Simulation summary

[r2SCAN with HSE06 band edges] Ga5 O12 Sc3 [Ia-3d], O vacancy (V_O) (remark: further charges may be stable): transition level above valence band (+2/0) = 3.23 eV, transition level below conduction band (+2/0) = 2.21 eV
[r²SCAN] Co1 Ga2 La3 [C2/c]: states at the Fermi level = 0.77 per eV per atom
[r2SCAN with HSE06 band edges] Ba1 O9 Te4 [C2/c], vanadium-for-Te substitution, Wyckoff site 8f, x = 0.11, y = 0.17, z = 0.28, optimal growth conditions for forming this defect: formation energy with Fermi level in mid gap = 1.26 eV
[r2SCAN with HSE06 band edges] karrooite (MgTi2O5), Nb-for-Ti substitution (Nb_Ti) (remark: further charges may be stable): transition level below conduction band (+1/0) = 0.39 eV
[r2SCAN with HSE06 band edges] O8 Sc1 Se2 V1 [P21/c], interstitial Sc (Sc_i) (remark: further charges may be stable): transition level above valence band (+3/+2) = 1.95 eV, transition level below conduction band (+3/+2) = 2.01 eV, transition level above valence band (+2/+1) = 2.17 eV, transition level below conduction band (+2/+1) = 1.79 eV
[HSE06 + spin-orbit coupling] Al1 Fe1 Ru1 V1 [F-43m], holes: Seebeck coefficient at 300 K (doping 1e+18 per cm³) = 482 μV/K, Seebeck coefficient at 300 K (doping 1e+19 per cm³) = 293 μV/K, Seebeck coefficient at 300 K (doping 1e+20 per cm³) = 151 μV/K, Seebeck coefficient at 300 K (doping 1e+21 per cm³) = 53 μV/K
[r²SCAN] Br1 P7 Sr2 [P213]: rms displacement along one axis at 0 K (Sr) = 0.055 Å, rms displacement along one axis at 0 K (P) = 0.054 Å, rms displacement along one axis at 0 K (Br) = 0.064 Å
[r2SCAN + spin-orbit coupling] GdI3·9H2O [Pmmn]: orbital moments (spins along b, Gd) = 0.013 μB, orbital moments (spins along c, Gd) = 0.013 μB
[r2SCAN + spin-orbit coupling] P5 Tl1 [Pmc21] (remark: The undoped crystal's own electrons and holes change the coefficient by 10 μV/K or more up to 10¹⁸ per cm³ at 900 K, and the second set's often at heavier doping and lower temperature too. Those values hang on the gap, and on giving electrons and holes the same relaxation time. r2SCAN usually makes a gap too narrow. HSE06 gives these bands a gap of 1.67 eV): undoped Seebeck coefficient (600 K) = -370 μV/K
[r²SCAN] Rb2LiHg3F12 [R-3]: mean electron effective mass = 20.00 m_e
[r²SCAN] AuAlS2 [P2/c]: field gradient Vzz (Au) = -37.7 ×10²¹ V/m², field gradient's asymmetry (Au) = 0.15, quadrupole coupling size (Au) = 498 MHz, highest NQR line (Au) = 250 MHz
[r2SCAN+rVV10] Br6 Cl1 Os1 [C2/c]: field gradient Vzz (Os) = 20.0 ×10²¹ V/m², field gradient's asymmetry (Os) = 0.12, quadrupole coupling size (Os) = 415 MHz, highest NQR line (Os) = 208 MHz